r2SCAN run on interstitial O near the interface of Si4O5N2 on Si(001), 0.8 Å into the Si from interface 2, bonded to 2 Si at charge 0, Fermi level at the VBM of Si, against O2 molecules (remark: one site in one model; not checked against measurements) finished: defect formation energy in charge state 0 = -4.06 eV
optB88-vdW//rev-vdW-DF2 run on CCC adsorbed on Ir(211) (remark: the same calculation in rev-vdW-DF2 missed its lab check) finished: E_form using CH4 gas and H2 gas as references = 4.64 eV
r²SCAN+rVV10//rev-vdW-DF2 run on Hf(N(CH3)2)2(NH) adsorbed on Hf/N-terminated HfN(100) (remark: the same calculation in rev-vdW-DF2 missed its lab check; the program warned about an electronic state) finished: ΔE_form (ref. Hf(s), CH4(g), NH3(g), H2(g)) = -0.54 eV
rev-vdW-DF2 run on adsorbed CCCHO on Mo(111) (remark: this method missed its lab check) finished: formation energy referenced to gas-phase CH4, H2O and H2 = 2.17 eV
r²SCAN+rVV10//rev-vdW-DF2 run on Al(CH3CH(CH2)CH3)3Br adsorbed on Al-terminated Al3Ti(110) (remark: the same calculation in rev-vdW-DF2 missed its lab check) finished: ΔE_form (ref. Al(s), HBr(g), CH4(g), H2(g)) = 6.08 eV
rev-vdW-DF2 run on CH3CH(CH)NCH adsorbed on CoAl(110) exposing both Al and Co atoms (remark: this method missed its lab check) finished: formation energy referenced to gas-phase CH4, NH3 and H2 = 3.67 eV
rev-vdW-DF2 run on Rh(C2H4)2Cp adsorbed on Rh(111) precovered with 10.2 O per nm², 1.57 nm² of surface per periodic cell (remark: this method missed its lab check on clean surfaces) finished: formation energy (against Rh(C2H4)2Cp(g)) = -1.16 eV
rev-vdW-DF2 run on adsorbed CNH on Cu(111) (remark: this method missed its lab check) finished: formation energy referenced to gas-phase CH4, NH3 and H2 = 2.67 eV
HSE06 (relaxed in HSE06) run on a-In-Ga-Zn-O (In:Ga:Zn = 1:1:2) containing an F_i defect, site occupied as fluoride at defect charge -1, F shared by two In cations 2.14 and 2.17 Å away, electron chemical potential at the CBM, ½F2 reference state (remark: a learned potential made the glass; not checked against measurements; one site in one model) finished: formation energy in charge state -1 = -3.46 eV
RPBE//rev-vdW-DF2 run on cyclo[CH2CHCHCHCHCH] adsorbed on Mo/N-terminated β-Mo2N(001) (remark: the same calculation in rev-vdW-DF2 missed its lab check) finished: E_form using CH4 gas and H2 gas as references = 6.43 eV
HISS run on substitutional F on the O site in amorphous In-Ga-O (In:Ga = 1:1), site: O, original coordination: 2 Ga (1.84, 1.84 Å) + 1 In (2.18 Å), Fermi level: CBM, reference states: ½F2 and ½O2 (remark: a learned potential made the glass; not checked against measurements; one site in one model) finished: formation energy in charge state +1 = 0.09 eV, formation energy in charge state -1 = 0.78 eV
RPBE on r²SCAN geometries run on niobium [Im-3m], neutral V(Nb) center (remark: not checked against measurements) finished: E_form = 2.61 eV
r²SCAN+rVV10//rev-vdW-DF2 run on PF adsorbed on the (010) surface of NiSi with mixed Ni/Si termination (lattice parameters b < a < c) (remark: the same calculation in rev-vdW-DF2 missed its lab check) finished: formation energy referenced to gas-phase HF, PH3 and H2 = -1.86 eV
r2SCAN run on fluorine interstitial in low-density a-InGaZnO4 with a density of 5.24 g cm⁻³, fluoride site at q = -1, bond lengths F–Ga 2.18 Å, F–In 2.20 and 2.33 Å, Fermi level at the CBM, relative to ½F2 (remark: a learned potential made the glass; not checked against measurements; one site in one model) finished: formation energy in charge state -1 = -2.71 eV
HSE06 run on nitrogen substituting for oxygen in amorphous indium gallium zinc oxide (In:Ga:Zn = 3:1:1), site: O, original coordination: 2 Zn (1.91, 1.94 Å) + 1 In (2.10 Å), Fermi level: CBM, reference states: ½N2 and ½O2 (remark: a learned potential made the glass; not checked against measurements, and a related check on crystals missed; one site in one model; may include the glass's own relaxation; includes a lasting rearrangement of the glass) finished: formation energy in charge state +1 = 5.40 eV
DD-PBE0 run on F on O's site in amorphous In-Zn oxide (In:Zn = 5:1), at an O site originally bonded to In at 2.10 Å, In at 2.11 Å, In at 2.15 Å, Fermi level at the conduction band minimum, against ½F2 and ½O2 (remark: a learned potential made the glass; not checked against measurements; one site in one model; may include the glass's own relaxation; the ion has left its site, so it's more like an interstitial near a neutral vacancy) finished: formation energy in charge state -1 = 0.74 eV
r²SCAN+rVV10//rev-vdW-DF2 run on CH2CC adsorbed on IrAl(110) exposing both Al and Ir atoms (remark: the same calculation in rev-vdW-DF2 missed its lab check) finished: E_form using CH4 gas and H2 gas as references = 4.23 eV
optB88-vdW//rev-vdW-DF2 run on COOH adsorbed on Ru(0001) precovered with 11.8 O per nm², 1.02 nm² cell (remark: the same calculation in rev-vdW-DF2 missed its lab check on clean surfaces) finished: formation energy referenced to gas-phase H2O, CH4 and H2 = 1.76 eV, coverage-induced change in adsorption energy from the clean surface (positive if weaker) = 0.80 eV
HSE06 run on a-In-Ga-Zn-O (In:Ga:Zn = 5:1:3) containing an F_i defect, site of a threefold-coordinated fluoride anion at charge -1, F bound to In at 2.16 and 2.23 Å and Zn at 2.30 Å, E_F at the bottom of the conduction band, ½F2 reference (remark: a learned potential made the glass; not checked against measurements; one site in one model) finished: formation energy in charge state -1 = -3.14 eV
r2SCAN run on interstitial H near the interface of amorphous HfO2 on amorphous InGaZnO4, 1.7 Å into the amorphous HfO2 from interface 1, bonded to 1 O at charge +1, bonded to 1 O at charge -1, Fermi level at the VBM of amorphous InGaZnO4, against H2 molecules (remark: one site in one model; not checked against measurements) finished: defect formation energy in charge state +1 = -3.12 eV
optB88-vdW//rev-vdW-DF2 run on cyclo[C(CH3)CH2CH2CHCH](ads) on Al3Sc(111), Al/Sc-terminated (remark: the same calculation in rev-vdW-DF2 missed its lab check) finished: E_form using CH4 gas and H2 gas as references = 4.87 eV
r²SCAN+rVV10//rev-vdW-DF2 run on SiCl2CH2CHCH2 adsorbed on Si-terminated MnP-type RhSi(011) (axes b < a < c) (remark: the same calculation in rev-vdW-DF2 missed its lab check; some starts fell apart, so it may be short-lived) finished: ΔE_form (ref. CH4(g), SiH4(g), HCl(g), H2(g)) = -0.55 eV
optB88-vdW//rev-vdW-DF2 run on Ta(HCl)NCl2 adsorbed on N-terminated ε-TaN(10-11) (remark: the same calculation in rev-vdW-DF2 missed its lab check; some starts fell apart, so it may be short-lived) finished: ΔE_form (ref. Ta(s), HCl(g), NH3(g), H2(g)) = -5.93 eV
r2SCAN run on interstitial hydrogen near the interface between amorphous ZrO2 and the underlying amorphous SiO2, host a-ZrO2, depth from interface 1: 4.6 Å, bonded neighbors: 1 O at q = +1, 3 Zr at q = -1, Fermi level: VBM of a-ZrO2, reservoir: H2 molecules (remark: one site in one model; its depth differs with its charge; not checked against measurements) finished: defect formation energy in charge state -1 = 3.43 eV
HSE06 (relaxed in HSE06) run on a-In-Ga-Zn-O (In:Ga:Zn = 3:2:1) containing an O_i defect, at a site where it rests at charge 0 as a peroxide ion, with O bonded to In at 2.11 Å, In at 2.34 Å, In at 2.56 Å, and O bonded to In at 2.17 Å, In at 2.26 Å, In at 2.31 Å, Fermi level at the conduction band minimum, against ½O2 (remark: a learned potential made the glass; not checked against measurements, and a related check on crystals missed; one site in one model; includes a lasting rearrangement of the glass) finished: formation energy in charge state -1 = 0.43 eV, formation energy in charge state -2 = -0.94 eV
RPBE//rev-vdW-DF2 run on chain-C6 adsorbed on Al/Rh-terminated RhAl(110), chain-C6: a chain of bare carbon atoms (remark: the same calculation in rev-vdW-DF2 missed its lab check) finished: E_form using CH4 gas and H2 gas as references = 13.13 eV
optB88-vdW//rev-vdW-DF2 run on CH3NHCH adsorbed on W(110) (remark: the same calculation in rev-vdW-DF2 missed its lab check) finished: formation energy referenced to gas-phase CH4, NH3 and H2 = 0.83 eV
r2SCAN run on an O vacancy near the interface of SiO2 on Si(001), 5.4 Å into the amorphous SiO2 from interface 2, at a site bonded to 2 Si, Fermi level at the VBM of Si, against O2 molecules (remark: one site in one model; not checked against measurements) finished: defect formation energy in charge state 0 = 5.04 eV
r²SCAN+rVV10//rev-vdW-DF2 run on Ti(HF)(NH)F3 adsorbed on N/Ti-terminated TiN(100) (remark: the same calculation in rev-vdW-DF2 missed its lab check; some starts fell apart, so it may be short-lived) finished: ΔE_form (ref. Ti(s), HF(g), NH3(g), H2(g)) = -8.87 eV
r2SCAN run on an interstitial O2 molecule in amorphous Ga-Zn oxide (Ga:Zn = 1:2), at a site beside a void where it rests at charge 0 as a triplet O2 molecule, with O bonded to no metal, and O bonded to no metal, Fermi level at the conduction band minimum, against O2 gas (remark: a learned potential made the glass; not checked against measurements, and a related check on crystals missed; without dispersion; one site in one model) finished: formation energy in charge state 0 = 0.66 eV, formation energy in charge state -2 = -0.05 eV
r²SCAN+rVV10//rev-vdW-DF2 run on CCHCHCC* on Al-terminated RuAl(100) (remark: the same calculation in rev-vdW-DF2 missed its lab check) finished: E_form using CH4 gas and H2 gas as references = 8.63 eV
HSE06 run on F on O's site in amorphous Ga-Zn oxide (Ga:Zn = 1:1), at an O site originally bonded to Ga at 1.92 Å, Ga at 1.96 Å, Zn at 2.00 Å, Zn at 2.21 Å, Fermi level at the conduction band minimum, against ½F2 and ½O2 (remark: a learned potential made the glass; not checked against measurements; one site in one model) finished: formation energy in charge state +1 = -0.21 eV